Relaxed structures from a DFT study of interstitial Cu at the (10-11) twin boundary in WC-type TaN

They can include metastable forms and reference structures, such as a clean host or a free molecule. Learned potentials proposed many of the starting structures, and made any amorphous part.

A periodic cell (CuN128Ta128), relaxed in r2SCAN with the first 32 atoms held:
257
Lattice="5.873 7.6913 0 -5.873 7.6913 0 0 0 31.0727" pbc="T T T"
Ta -2.202 4.762 1.117
Ta 0.734 4.762 1.117
Ta -3.671 8.607 1.117
Ta -0.734 8.608 1.117
Ta 2.202 8.608 1.117
Ta 5.139 8.608 1.117
Ta -2.202 12.453 1.117
Ta 0.734 12.453 1.117
N -0.734 3.055 1.439
N 2.202 3.055 1.439
N -5.139 6.901 1.439
N -2.202 6.9 1.439
N 0.734 6.9 1.439
N 3.671 6.901 1.439
N -0.734 10.746 1.439
N 2.202 10.746 1.439
Ta -0.734 2.701 30.056
Ta -2.202 6.546 30.056
Ta 0.734 6.546 30.056
Ta 3.671 6.547 30.056
Ta -3.671 10.392 30.056
Ta -0.734 10.392 30.056
Ta 2.202 10.392 30.056
Ta 0.734 14.238 30.056
N -2.202 4.237 30.194
N 0.734 4.237 30.194
N -3.671 8.083 30.194
N -0.734 8.083 30.194
N 2.202 8.083 30.194
N 5.139 8.083 30.194
N -2.202 11.928 30.194
N 0.734 11.928 30.194
Ta 0.734 2.592 3.012
Ta -3.671 6.438 3.012
Ta -0.734 6.438 3.012
Ta 2.202 6.438 3.012
Ta -2.202 10.284 3.012
Ta 0.734 10.284 3.013
Ta 3.671 10.283 3.012
Ta -0.734 14.129 3.012
N -2.202 4.795 3.361
N 0.734 4.795 3.361
N -3.671 8.641 3.361
N -0.734 8.641 3.361
N 2.202 8.641 3.361
N 5.139 8.641 3.361
N -2.202 12.487 3.361
N 0.734 12.487 3.361
Ta -0.734 4.279 4.931
Ta 2.203 4.279 4.931
Ta -5.139 8.125 4.931
Ta -2.202 8.125 4.931
Ta 0.734 8.125 4.931
Ta 3.671 8.125 4.931
Ta -0.734 11.971 4.931
Ta 2.203 11.971 4.931
N 0.734 2.639 5.248
N -3.67 6.484 5.247
N -0.734 6.484 5.247
N 2.203 6.484 5.248
N -2.202 10.33 5.248
N 0.734 10.33 5.248
N 3.671 10.33 5.248
N -0.734 14.176 5.248
Ta -0.734 2.119 6.833
Ta -2.202 5.964 6.832
Ta 0.734 5.964 6.833
Ta 3.671 5.964 6.833
Ta -3.67 9.81 6.833
Ta -0.734 9.81 6.833
Ta 2.202 9.81 6.833
Ta 0.735 13.655 6.833
N -0.734 4.322 7.153
N 2.203 4.322 7.153
N -5.138 8.167 7.152
N -2.202 8.167 7.152
N 0.734 8.167 7.152
N 3.671 8.167 7.152
N -0.734 12.013 7.153
N 2.203 12.013 7.153
Ta -2.202 3.802 8.736
Ta 0.735 3.803 8.737
Ta -3.669 7.648 8.736
Ta -0.735 7.647 8.736
Ta 2.202 7.647 8.736
Ta 5.14 7.647 8.736
Ta -2.202 11.493 8.738
Ta 0.734 11.494 8.737
N -0.733 2.16 9.056
N -2.202 6.006 9.056
N 0.733 6.005 9.056
N 3.671 6.005 9.056
N -3.669 9.852 9.057
N -0.735 9.852 9.057
N 2.202 9.852 9.056
N 0.736 13.697 9.056
Ta 0.738 1.639 10.637
Ta -3.668 5.484 10.641
Ta -0.736 5.484 10.641
Ta 2.202 5.482 10.639
Ta -2.202 9.331 10.644
Ta 0.731 9.331 10.637
Ta 3.671 9.33 10.637
Ta -0.733 13.173 10.639
N -2.202 3.847 10.962
N 0.736 3.846 10.963
N -3.665 7.691 10.959
N -0.739 7.691 10.959
N 2.2 7.69 10.953
N 5.143 7.69 10.953
N -2.202 11.536 10.965
N 0.733 11.537 10.963
Ta -0.733 3.343 12.55
Ta -5.124 7.165 12.536
Ta 0.72 7.165 12.536
Ta 3.671 7.167 12.543
Ta 2.202 11.034 12.55
Ta 2.206 3.333 12.555
Ta -2.202 7.176 12.56
Ta -0.737 11.024 12.555
N 0.757 1.691 12.856
N -3.666 5.529 12.893
N -0.738 5.529 12.893
N 2.2 5.525 12.883
N -2.202 9.378 12.89
N 0.712 9.382 12.856
N 3.671 9.375 12.854
N -0.731 13.216 12.883
Ta -0.662 1.12 14.38
Ta 2.131 8.811 14.38
Ta -2.202 4.992 14.513
Ta 0.748 5.005 14.5
Ta 3.671 4.989 14.49
Ta -3.655 8.84 14.505
Ta -0.749 8.839 14.505
Ta 0.721 12.696 14.499
N -0.703 3.474 14.641
N 2.208 3.46 14.645
N -5.122 7.295 14.636
N -2.202 7.29 14.649
N 0.718 7.295 14.636
N 3.671 7.277 14.64
N -0.739 11.152 14.645
N 2.173 11.165 14.641
Cu 3.671 9.098 16.161
Ta -0.589 3.023 16.657
Ta 3.671 6.648 16.681
Ta -5.132 6.77 16.664
Ta -2.202 6.779 16.657
Ta 0.729 6.77 16.664
Ta -3.637 10.606 16.657
Ta -0.767 10.606 16.657
Ta 2.058 10.714 16.657
N -2.202 4.652 16.98
N 0.761 4.661 17.002
N -3.665 8.471 17.006
N -0.739 8.471 17.006
N -2.202 12.274 17.031
N 0.709 12.353 17.002
N 2.133 8.411 17.092
N 5.21 8.412 17.092
Ta 0.749 1.253 18.59
Ta -3.667 5.104 18.581
Ta -0.737 5.104 18.581
Ta 2.202 5.084 18.592
Ta -2.202 8.935 18.581
Ta 0.721 8.944 18.59
Ta 3.671 8.917 18.647
Ta -0.732 12.776 18.592
N -0.728 2.897 18.918
N -5.133 6.734 18.926
N -2.202 6.737 18.923
N 0.729 6.734 18.926
N 3.671 6.72 18.933
N -3.666 10.578 18.931
N -0.738 10.578 18.931
N 2.197 10.589 18.918
Ta -2.202 3.411 20.499
Ta 0.733 3.407 20.504
Ta 2.198 7.245 20.51
Ta 5.144 7.245 20.51
Ta -3.668 7.252 20.504
Ta -0.736 7.252 20.504
Ta -2.202 11.093 20.506
Ta 0.736 11.098 20.504
N 0.737 1.202 20.819
N -3.669 5.046 20.816
N -0.735 5.046 20.816
N 2.202 5.043 20.821
N -2.202 8.89 20.819
N 0.732 8.894 20.819
N 3.671 8.889 20.834
N -0.733 12.735 20.821
Ta -0.733 1.722 22.408
Ta -2.202 5.568 22.406
Ta 0.733 5.567 22.407
Ta 3.671 5.565 22.408
Ta -3.67 9.412 22.407
Ta -0.734 9.412 22.407
Ta 2.202 9.414 22.408
Ta 0.736 13.258 22.407
N -2.202 3.364 22.723
N 0.734 3.364 22.724
N -3.67 7.209 22.725
N -0.734 7.209 22.725
N 2.202 7.208 22.727
N 5.14 7.208 22.727
N -2.202 11.054 22.725
N 0.735 11.055 22.724
Ta -0.734 3.885 24.31
Ta 2.203 3.884 24.31
Ta -5.138 7.73 24.311
Ta -2.202 7.73 24.31
Ta 0.734 7.73 24.311
Ta 3.671 7.73 24.31
Ta -0.734 11.575 24.31
Ta 2.203 11.576 24.31
N -0.734 1.68 24.628
N -2.202 5.526 24.627
N 0.734 5.526 24.628
N 3.671 5.526 24.628
N -3.67 9.372 24.628
N -0.734 9.371 24.628
N 2.203 9.372 24.628
N 0.735 13.217 24.628
Ta 0.734 2.203 26.213
Ta -3.67 6.049 26.213
Ta -0.734 6.049 26.213
Ta 2.203 6.049 26.213
Ta -2.202 9.895 26.213
Ta 0.734 9.895 26.213
Ta 3.671 9.895 26.213
Ta -0.734 13.74 26.213
N -0.734 3.841 26.531
N 2.203 3.841 26.531
N -5.139 7.686 26.531
N -2.202 7.686 26.531
N 0.734 7.686 26.531
N 3.671 7.686 26.531
N -0.734 11.532 26.531
N 2.203 11.532 26.531
Ta -2.202 4.356 28.119
Ta 0.734 4.356 28.119
Ta -3.67 8.202 28.119
Ta -0.734 8.202 28.119
Ta 2.203 8.202 28.119
Ta 5.139 8.202 28.119
Ta -2.202 12.048 28.119
Ta 0.734 12.048 28.119
N 0.734 2.16 28.453
N -3.67 6.005 28.453
N -0.734 6.005 28.453
N 2.203 6.005 28.453
N -2.202 9.851 28.453
N 0.734 9.851 28.453
N 3.671 9.851 28.453
N -0.734 13.697 28.453

A slab (CuN128Ta128, net moment 6.4 μB), relaxed in r2SCAN with the first 32 atoms held:
257
Lattice="5.873 7.6913 0 -5.873 7.6913 0 0 0 42.07" pbc="T T F"
Ta -0.737 2.709 19.839
Ta -2.205 6.555 19.839
Ta 0.731 6.555 19.839
Ta 3.668 6.555 19.839
Ta -3.673 10.4 19.839
Ta -0.737 10.4 19.839
Ta 2.2 10.4 19.839
Ta 0.731 14.246 19.839
N -2.205 4.245 19.977
N 0.731 4.245 19.977
N -3.673 8.09 19.977
N -0.737 8.091 19.977
N 2.2 8.091 19.977
N 5.136 8.091 19.977
N -2.205 11.936 19.977
N 0.731 11.936 19.977
Ta -2.205 4.773 21.974
Ta 0.731 4.772 21.974
Ta -3.673 8.618 21.974
Ta -0.737 8.618 21.974
Ta 2.2 8.618 21.974
Ta 5.136 8.618 21.974
Ta -2.205 12.463 21.974
Ta 0.731 12.464 21.974
N -0.737 3.066 22.296
N 2.2 3.066 22.296
N -5.142 6.912 22.296
N -2.205 6.911 22.296
N 0.731 6.911 22.296
N 3.668 6.912 22.296
N -0.737 10.757 22.296
N 2.2 10.757 22.296
Ta -0.738 2.937 6.5
Ta 2.199 2.937 6.5
Ta -5.143 6.783 6.5
Ta -2.206 6.783 6.5
Ta 0.73 6.783 6.5
Ta 3.667 6.783 6.5
Ta -0.738 10.629 6.5
Ta 2.199 10.629 6.5
N -2.206 4.611 6.814
N 0.731 4.611 6.814
N -3.674 8.457 6.814
N -0.738 8.457 6.814
N 2.199 8.457 6.814
N 5.135 8.457 6.814
N -2.206 12.302 6.814
N 0.731 12.302 6.814
Ta 0.731 1.246 8.35
Ta -3.674 5.092 8.35
Ta -0.738 5.092 8.35
Ta 2.199 5.092 8.35
Ta -2.206 8.938 8.35
Ta 0.731 8.938 8.35
Ta 3.667 8.938 8.35
Ta -0.738 12.783 8.35
N -0.738 2.897 8.647
N 2.199 2.897 8.647
N -5.142 6.742 8.647
N -2.206 6.742 8.647
N 0.731 6.742 8.647
N 3.667 6.742 8.647
N -0.738 10.588 8.647
N 2.199 10.588 8.647
Ta -2.206 3.409 10.267
Ta 0.731 3.409 10.267
Ta -3.674 7.255 10.267
Ta -0.738 7.255 10.267
Ta 2.199 7.255 10.267
Ta 5.136 7.255 10.267
Ta -2.206 11.101 10.267
Ta 0.731 11.101 10.267
N 0.731 1.207 10.579
N -3.674 5.053 10.579
N -0.737 5.053 10.579
N 2.199 5.053 10.579
N -2.206 8.899 10.579
N 0.731 8.899 10.579
N 3.667 8.899 10.579
N -0.737 12.744 10.579
Ta -0.737 1.728 12.171
Ta -2.206 5.574 12.171
Ta 0.731 5.574 12.171
Ta 3.667 5.574 12.171
Ta -3.674 9.419 12.171
Ta -0.737 9.419 12.171
Ta 2.199 9.419 12.171
Ta 0.731 13.265 12.171
N -2.205 3.37 12.488
N 0.731 3.37 12.488
N -3.674 7.216 12.488
N -0.737 7.216 12.488
N 2.199 7.216 12.488
N 5.136 7.216 12.488
N -2.206 11.062 12.488
N 0.731 11.062 12.488
Ta -0.737 3.892 14.08
Ta 2.199 3.892 14.08
Ta -5.142 7.738 14.08
Ta -2.205 7.738 14.08
Ta 0.731 7.738 14.08
Ta 3.668 7.738 14.08
Ta -0.737 11.583 14.08
Ta 2.199 11.584 14.08
N -0.737 1.688 14.395
N -2.205 5.534 14.395
N 0.731 5.534 14.395
N 3.668 5.534 14.395
N -3.674 9.379 14.395
N -0.737 9.38 14.395
N 2.2 9.38 14.395
N 0.731 13.225 14.395
Ta 0.731 2.211 15.987
Ta -3.674 6.057 15.987
Ta -0.737 6.057 15.987
Ta 2.199 6.057 15.987
Ta -2.205 9.902 15.987
Ta 0.731 9.902 15.987
Ta 3.668 9.902 15.987
Ta -0.737 13.748 15.987
N -0.737 3.849 16.304
N 2.2 3.849 16.304
N -5.142 7.695 16.304
N -2.205 7.695 16.304
N 0.731 7.695 16.304
N 3.668 7.695 16.304
N -0.737 11.54 16.304
N 2.199 11.54 16.304
Ta -2.205 4.364 17.898
Ta 0.731 4.364 17.899
Ta -3.673 8.21 17.898
Ta -0.737 8.21 17.898
Ta 2.2 8.21 17.898
Ta 5.136 8.21 17.898
Ta -2.205 12.056 17.898
Ta 0.731 12.056 17.898
N 0.732 2.167 18.23
N -3.673 6.013 18.23
N -0.737 6.013 18.23
N 2.2 6.013 18.23
N -2.205 9.859 18.23
N 0.731 9.859 18.23
N 3.668 9.859 18.23
N -0.737 13.704 18.23
Ta 0.731 2.603 23.875
Ta -3.673 6.449 23.875
Ta -0.737 6.449 23.875
Ta 2.2 6.449 23.875
Ta -2.205 10.295 23.875
Ta 0.731 10.295 23.875
Ta 3.668 10.295 23.875
Ta -0.737 14.14 23.875
N -2.205 4.807 24.223
N 0.731 4.806 24.224
N 3.668 4.807 24.223
N -3.673 8.652 24.223
N -0.737 8.652 24.223
N 2.2 8.652 24.223
N 5.136 8.652 24.224
N 0.731 12.498 24.223
Ta -0.737 4.291 25.799
Ta 2.2 4.291 25.799
Ta -5.142 8.137 25.799
Ta -2.205 8.137 25.799
Ta 0.732 8.137 25.799
Ta 3.668 8.137 25.799
Ta -0.737 11.983 25.798
Ta 2.2 11.983 25.798
N 0.732 2.65 26.115
N -3.673 6.496 26.114
N -0.737 6.496 26.115
N 2.2 6.496 26.115
N -2.206 10.342 26.115
N 0.732 10.342 26.114
N 3.669 10.342 26.115
N -0.737 14.188 26.114
Ta -0.736 2.131 27.706
Ta -2.205 5.976 27.705
Ta 0.732 5.976 27.706
Ta 3.668 5.976 27.705
Ta -3.674 9.822 27.707
Ta -0.737 9.822 27.705
Ta 2.201 9.822 27.705
Ta 0.732 13.668 27.704
N -0.736 4.333 28.025
N 2.199 4.333 28.025
N -5.141 8.18 28.025
N -2.206 8.18 28.024
N 0.732 8.18 28.023
N 3.669 8.18 28.024
N -0.738 12.025 28.024
N 2.201 12.025 28.023
Ta -2.202 3.812 29.615
Ta 0.732 3.812 29.619
Ta -3.674 7.661 29.614
Ta -0.737 7.662 29.612
Ta 2.201 7.662 29.612
Ta 5.137 7.661 29.615
Ta -2.207 11.504 29.615
Ta 0.732 11.504 29.611
N -0.734 2.172 29.938
N -2.203 6.018 29.928
N 0.732 6.018 29.931
N 3.667 6.018 29.928
N -3.675 9.864 29.938
N -0.74 9.864 29.932
N 2.203 9.864 29.932
N 0.732 13.709 29.927
Ta 0.732 1.653 31.539
Ta -3.671 5.488 31.513
Ta -0.734 5.493 31.518
Ta 2.199 5.493 31.519
Ta -2.21 9.345 31.531
Ta 0.732 9.349 31.518
Ta 3.674 9.346 31.53
Ta -0.738 13.178 31.513
N -2.196 3.853 31.848
N -3.671 7.707 31.831
N -0.739 7.714 31.824
N 2.204 7.714 31.825
N 5.134 7.708 31.83
N -2.215 11.543 31.849
N 0.732 11.546 31.836
N 0.732 3.852 31.861
Ta -5.142 7.167 33.412
Ta -2.203 7.182 33.416
Ta 0.735 7.216 33.408
Ta 3.667 7.183 33.417
Ta -0.745 11.029 33.445
Ta 2.209 11.031 33.447
Ta -0.727 3.349 33.479
Ta 2.191 3.349 33.481
N -3.669 5.531 33.717
N -0.734 5.561 33.718
N 2.199 5.56 33.719
N -0.741 13.221 33.717
N 0.733 1.681 33.792
N -2.221 9.384 33.79
N 0.734 9.396 33.768
N 3.682 9.386 33.787
Ta -2.225 5.002 35.319
Ta 3.697 4.996 35.324
Ta 0.729 5.123 35.299
Ta -0.745 8.77 35.316
Ta 2.214 8.784 35.326
Ta 0.731 12.637 35.312
Ta -0.726 1 35.362
Ta -3.687 8.681 35.368
N -5.145 7.205 35.515
N -2.198 7.261 35.559
N 0.738 7.319 35.553
N 3.662 7.267 35.557
N -0.747 11.236 35.577
N 2.216 11.242 35.586
N -0.709 3.708 35.672
N 2.172 3.721 35.681
Cu 0.736 2.709 36.676

A slab (CuN128Ta128, net moment 5.2 μB), relaxed in r2SCAN with the first 32 atoms held:
257
Lattice="5.873 7.6913 0 -5.873 7.6913 0 0 0 42.07" pbc="T T F"
Ta -0.737 2.709 19.839
Ta -2.205 6.555 19.839
Ta 0.731 6.555 19.839
Ta 3.668 6.555 19.839
Ta -3.673 10.4 19.839
Ta -0.737 10.4 19.839
Ta 2.2 10.4 19.839
Ta 0.731 14.246 19.839
N -2.205 4.245 19.977
N 0.731 4.245 19.977
N -3.673 8.09 19.977
N -0.737 8.091 19.977
N 2.2 8.091 19.977
N 5.136 8.091 19.977
N -2.205 11.936 19.977
N 0.731 11.936 19.977
Ta -2.205 4.773 21.974
Ta 0.731 4.772 21.974
Ta -3.673 8.618 21.974
Ta -0.737 8.618 21.974
Ta 2.2 8.618 21.974
Ta 5.136 8.618 21.974
Ta -2.205 12.463 21.974
Ta 0.731 12.464 21.974
N -0.737 3.066 22.296
N 2.2 3.066 22.296
N -5.142 6.912 22.296
N -2.205 6.911 22.296
N 0.731 6.911 22.296
N 3.668 6.912 22.296
N -0.737 10.757 22.296
N 2.2 10.757 22.296
Cu 0.73 1.517 4.807
Ta -0.738 2.935 6.477
Ta 2.2 2.935 6.476
Ta -5.142 6.795 6.461
Ta -2.217 6.786 6.492
Ta 0.731 6.784 6.499
Ta 3.679 6.786 6.492
Ta -0.735 10.635 6.493
Ta 2.197 10.635 6.493
N -2.209 4.615 6.81
N 0.731 4.612 6.816
N -0.738 8.463 6.808
N 2.2 8.463 6.808
N -2.202 12.306 6.81
N 0.731 12.313 6.809
N -3.666 8.446 6.866
N 5.129 8.445 6.866
Ta -3.677 5.099 8.347
Ta -0.738 5.091 8.346
Ta 2.2 5.091 8.346
Ta 0.731 8.941 8.346
Ta -0.734 12.791 8.347
Ta 0.731 1.249 8.355
Ta -2.203 8.942 8.351
Ta 3.665 8.942 8.351
N -2.204 6.744 8.648
N 0.731 6.744 8.643
N 3.667 6.744 8.648
N -0.736 10.595 8.643
N 2.198 10.595 8.643
N -0.735 2.898 8.652
N 2.198 2.898 8.652
N -5.142 6.745 8.658
Ta -2.206 3.412 10.265
Ta 0.731 3.411 10.266
Ta -3.675 7.255 10.268
Ta -0.737 7.256 10.264
Ta 2.199 7.256 10.264
Ta 5.137 7.255 10.268
Ta -2.205 11.104 10.265
Ta 0.731 11.104 10.264
N 0.731 1.21 10.581
N -3.674 5.054 10.58
N -0.737 5.055 10.578
N 2.2 5.055 10.578
N -2.204 8.902 10.579
N 0.731 8.9 10.578
N 3.667 8.902 10.579
N -0.736 12.746 10.58
Ta -0.737 1.729 12.171
Ta -2.205 5.575 12.17
Ta 0.731 5.575 12.169
Ta 3.668 5.575 12.17
Ta -3.673 9.421 12.171
Ta -0.737 9.421 12.169
Ta 2.199 9.421 12.169
Ta 0.731 13.266 12.171
N -2.205 3.371 12.488
N 0.731 3.372 12.488
N -3.673 7.217 12.489
N -0.737 7.218 12.487
N 2.199 7.218 12.487
N 5.136 7.217 12.489
N -2.205 11.063 12.488
N 0.731 11.063 12.488
Ta -0.737 3.893 14.079
Ta 2.2 3.893 14.079
Ta -5.142 7.739 14.079
Ta -2.205 7.739 14.079
Ta 0.731 7.739 14.079
Ta 3.668 7.738 14.079
Ta -0.737 11.584 14.079
Ta 2.2 11.584 14.079
N -0.737 1.689 14.395
N -2.205 5.534 14.395
N 0.731 5.535 14.395
N 3.668 5.534 14.395
N -3.673 9.38 14.395
N -0.737 9.38 14.395
N 2.2 9.38 14.395
N 0.731 13.225 14.396
Ta 0.731 2.212 15.986
Ta -3.673 6.057 15.986
Ta -0.737 6.057 15.986
Ta 2.2 6.057 15.986
Ta -2.205 9.903 15.986
Ta 0.731 9.903 15.986
Ta 3.668 9.903 15.986
Ta -0.737 13.748 15.986
N -0.737 3.849 16.304
N 2.2 3.849 16.304
N -5.142 7.695 16.304
N -2.205 7.695 16.304
N 0.731 7.695 16.304
N 3.668 7.695 16.304
N -0.737 11.54 16.304
N 2.2 11.54 16.304
Ta -2.205 4.365 17.898
Ta 0.731 4.365 17.898
Ta -3.673 8.21 17.898
Ta -0.737 8.21 17.898
Ta 2.2 8.21 17.898
Ta 5.136 8.21 17.898
Ta -2.205 12.056 17.898
Ta 0.731 12.056 17.898
N 0.731 2.168 18.231
N -3.673 6.013 18.231
N -0.737 6.013 18.231
N 2.2 6.013 18.231
N -2.205 9.859 18.231
N 0.731 9.859 18.231
N 3.668 9.859 18.231
N -0.737 13.705 18.231
Ta 0.732 2.603 23.875
Ta -3.673 6.449 23.875
Ta -0.737 6.449 23.875
Ta 2.2 6.449 23.875
Ta -2.205 10.295 23.875
Ta 0.731 10.295 23.875
Ta 3.668 10.295 23.875
Ta -0.737 14.14 23.875
N -2.205 4.807 24.223
N 0.731 4.806 24.223
N 3.668 4.806 24.223
N -3.673 8.652 24.223
N -0.737 8.652 24.223
N 2.2 8.652 24.223
N 5.136 8.652 24.223
N 0.731 12.498 24.223
Ta -0.737 4.291 25.799
Ta 2.2 4.291 25.799
Ta -5.141 8.137 25.799
Ta -2.205 8.137 25.799
Ta 0.732 8.137 25.799
Ta 3.668 8.137 25.799
Ta -0.737 11.982 25.799
Ta 2.2 11.982 25.799
N 0.732 2.65 26.114
N -3.673 6.496 26.114
N -0.737 6.496 26.114
N 2.2 6.496 26.114
N -2.205 10.342 26.115
N 0.732 10.342 26.114
N 3.668 10.342 26.114
N -0.737 14.187 26.114
Ta -0.737 2.131 27.705
Ta -2.205 5.976 27.705
Ta 0.732 5.976 27.705
Ta 3.668 5.976 27.705
Ta -3.673 9.822 27.705
Ta -0.737 9.822 27.705
Ta 2.2 9.822 27.705
Ta 0.732 13.667 27.705
N -0.737 4.333 28.024
N 2.2 4.333 28.024
N -5.141 8.179 28.024
N -2.205 8.179 28.024
N 0.732 8.179 28.024
N 3.668 8.179 28.024
N -0.737 12.025 28.024
N 2.2 12.025 28.024
Ta -2.205 3.814 29.614
Ta 0.732 3.814 29.614
Ta -3.673 7.66 29.614
Ta -0.736 7.66 29.614
Ta 2.2 7.66 29.614
Ta 5.137 7.66 29.614
Ta -2.205 11.505 29.614
Ta 0.732 11.505 29.614
N -0.736 2.172 29.932
N -2.205 6.017 29.931
N 0.732 6.018 29.931
N 3.668 6.018 29.931
N -3.673 9.863 29.931
N -0.736 9.863 29.931
N 2.2 9.863 29.932
N 0.732 13.709 29.931
Ta 0.732 1.65 31.523
Ta -3.673 5.494 31.521
Ta -0.736 5.494 31.52
Ta 2.201 5.494 31.521
Ta -2.204 9.341 31.523
Ta 0.732 9.341 31.523
Ta 3.668 9.341 31.523
Ta -0.736 13.186 31.521
N -2.205 3.859 31.838
N 0.733 3.859 31.838
N -3.673 7.706 31.836
N -0.736 7.706 31.835
N 2.201 7.706 31.836
N 5.137 7.706 31.836
N -2.205 11.55 31.838
N 0.733 11.55 31.838
Ta -0.736 3.342 33.44
Ta 2.201 3.344 33.444
Ta -5.14 7.189 33.437
Ta -2.206 7.188 33.436
Ta 0.735 7.188 33.437
Ta 3.668 7.189 33.438
Ta -0.736 11.032 33.441
Ta 2.2 11.036 33.444
N -3.674 5.542 33.748
N -0.736 5.541 33.745
N 2.202 5.542 33.748
N -0.736 13.233 33.745
N 0.734 1.696 33.756
N -2.204 9.385 33.756
N 0.733 9.386 33.756
N 3.668 9.388 33.756
Ta -0.736 1.093 35.318
Ta -2.198 4.953 35.316
Ta 0.729 4.953 35.316
Ta 3.677 4.956 35.318
Ta -3.67 8.791 35.327
Ta -0.736 8.776 35.318
Ta 2.2 8.792 35.327
Ta 0.723 12.647 35.318
N -0.735 3.519 35.572
N 2.203 3.523 35.58
N -5.139 7.345 35.57
N -2.208 7.338 35.567
N 0.738 7.339 35.568
N 3.668 7.347 35.57
N -0.736 11.207 35.567
N 2.2 11.218 35.583
